A (211)-oriented surface of cubic Fe₃Rh (space group Fm3̄m) was studied in r2SCAN meta-GGA, where its surface energy equals 2.56 J/m2. Within r2SCAN meta-GGA, tetragonal VCo₂Ir (space group P4/mmm) is found to have a crystallographic density Dx of 12.45 g/cc, an energy relative to competing phases of 79 meV per atom, a cohesion energy of 5.54 eV/atom and a total density of states (TDOS) at EF of 0.64 per eV per atom.